Simulation summary

Compound	Symmetry	Case	Theory	Remark	Result
Ti2Ag	#139	(100)-oriented surface, t_film = 4.4 Å	PBEsol	-	electronic density of states near the Fermi level (within about 0.2 eV) 1.805 states/eV per atom
SnAu	Pm-3m	(110) surface, 12.3 Å film	PBEsol+D3(BJ)	-	electronic density of states near the Fermi level (within about 0.2 eV) 0.404 states/eV per atom
MgLaYAg	#99	(110)-oriented surface, t_film = 10.6 Å	r2SCAN	-	electronic density of states near the Fermi level (within about 0.2 eV) 0.988 states/eV per atom
Heusler TiCo2Ge	-	(110)-oriented surface, t_film = 8.2 Å	r2SCAN	-	electronic density of states near the Fermi level (within about 0.2 eV) 0.498 states/eV per atom; spin polarization near the Fermi level 11.37 %; max. atomic spin moment m_s 1.163 μ_B
VW4Si10	#69	(010)-oriented surface, t_film = 7.8 Å	N12	-	electronic density of states near the Fermi level (within about 0.2 eV) 0.661 states/eV per atom
LaTaSi3	P63/mmc	(11-20) surface, 6.2 Å film	r2SCAN	-	electronic density of states near the Fermi level (within about 0.2 eV) 0.662 states/eV per atom
Sc3BiTe2	#139	(110)-oriented surface, t_film = 11.7 Å	r²SCAN-L	-	electronic density of states near the Fermi level (within about 0.2 eV) 0.711 states/eV per atom
NiGe	#191	(10-10)-oriented surface, t_film = 14.3 Å	TASK	-	electronic density of states near the Fermi level (within about 0.2 eV) 0.556 states/eV per atom
Ag4Cu	#123	-	LDA	-	electronic density of states near the Fermi level (within about 0.2 eV) 0.284 states/eV per atom
Mg2Pt3Al	#65	(010)-oriented surface, t_film = 12.3 Å	v2-sregTM	-	electronic density of states near the Fermi level (within about 0.2 eV) 0.360 states/eV per atom
Ga6Sn	#125	(101)-oriented surface, t_film = 11.8 Å	mBEEF	doubtful	electronic density of states near the Fermi level (within about 0.2 eV) 0.365 states/eV per atom
Hf5MoFe4	#123	(110)-oriented surface, t_film = 8.8 Å	HSE06	-	electronic density of states near the Fermi level (within about 0.2 eV) 0.416 states/eV per atom; spin polarization near the Fermi level -2.24 %; max. atomic spin moment m_s 2.757 μ_B
V8AlGe2	#12	(001)-oriented surface, t_film = 11.2 Å	r²SCAN+D3(BJ)-ATM	doubtful: the cells may be in different spin or electronic states, so their differences needn't come from the stated change	electronic density of states near the Fermi level (within about 0.2 eV) 0.635 states/eV per atom
TiPt4	-	slab cut parallel to the (001) plane, approximately 14 Å thick, indexed in the unit cell of the ordered structure	LDA	-	electronic density of states near the Fermi level (within about 0.2 eV) 0.892 states/eV per atom
Fe5CoNi4	P4/mmm	(110) surface, 7.0 Å film	r2SCAN	-	electronic density of states near the Fermi level (within about 0.2 eV) 0.895 states/eV per atom; spin polarization near the Fermi level -62.23 %; max. atomic spin moment m_s 3.230 μ_B
Ir2Cu3	#166	(10-11)-oriented surface, t_film = 6.9 Å	r2SCAN	-	electronic density of states near the Fermi level (within about 0.2 eV) 0.662 states/eV per atom
Y3PtAl3Si2	#189	(10-10)-oriented surface, t_film = 5.9 Å	LDA	-	electronic density of states near the Fermi level (within about 0.2 eV) 0.374 states/eV per atom
In2Au2Sn	#11	-	HSE06	-	electronic density of states near the Fermi level (within about 0.2 eV) 0.286 states/eV per atom
Mg3Y3Au2Ga	P-62m	(10-10) surface, 13.1 Å film	HSE06	-	electronic density of states near the Fermi level (within about 0.2 eV) 0.551 states/eV per atom
CaScAu4	#123	-	HISS	-	electronic density of states near the Fermi level (within about 0.2 eV) 0.382 states/eV per atom
Ti2NbCN2	I4mm	(100) surface, 7.6 Å film	PBEsol	-	electronic density of states near the Fermi level (within about 0.2 eV) 0.410 states/eV per atom
MgCo4Ge6	#121	(001)-oriented surface, t_film = 12.9 Å	LDA	-	electronic density of states near the Fermi level (within about 0.2 eV) 0.409 states/eV per atom
Sr2NiGe	#160	(11-20)-oriented surface, t_film = 10.5 Å	TM	-	electronic density of states near the Fermi level (within about 0.2 eV) 0.917 states/eV per atom
HfTaVC2	#160	(11-20)-oriented surface, t_film = 6.2 Å	HSE03	-	electronic density of states near the Fermi level (within about 0.2 eV) 0.388 states/eV per atom
La2RuSi	#160	(11-20)-oriented surface, t_film = 10.4 Å	optB88-vdW	-	electronic density of states near the Fermi level (within about 0.2 eV) 0.997 states/eV per atom
FeCr2S4	#12	(001)-oriented surface, t_film = 5.1 Å	PBEsol	-	electronic density of states near the Fermi level (within about 0.2 eV) 0.484 states/eV per atom
SrCu2As2	-	slab cut parallel to the (100) plane, ~11 Å thick, indexed on the ordered crystal's axes, outermost Cu replaced by Ag	PBEsol	-	electronic density of states near the Fermi level (within about 0.2 eV) 0.325 states/eV per atom
InCrO2	#166	(11-20)-oriented surface, t_film = 4.5 Å	LDA	-	electronic density of states near the Fermi level (within about 0.2 eV) 0.493 states/eV per atom; spin polarization near the Fermi level 80.20 %; max. atomic spin moment m_s 3.003 μ_B
FePbO3	R-3	sheet, 2 layers	LDA	-	electronic density of states near the Fermi level (within about 0.2 eV) 0.663 states/eV per atom; spin polarization near the Fermi level -99.62 %; max. atomic spin moment m_s 1.713 μ_B
UIr3	#221	(111)-oriented surface, t_film = 4.6 Å	PBEsol	-	electronic density of states near the Fermi level (within about 0.2 eV) 1.702 states/eV per atom
Ta3MoN4	P2/m	-	PBEsol	-	electronic density of states near the Fermi level (within about 0.2 eV) 0.355 states/eV per atom; Hill-averaged shear modulus G_H 214.2 GPa; modulus of elasticity (Hill average) 536.0 GPa; ν_H 0.251; longitudinal sound velocity v_l (polycrystalline) 6.817 km/s; transverse acoustic velocity v_T in polycrystalline form 3.929 km/s
Ca2RhN2	#139	(001)-oriented surface, t_film = 6.1 Å	LDA	-	electronic density of states near the Fermi level (within about 0.2 eV) 0.874 states/eV per atom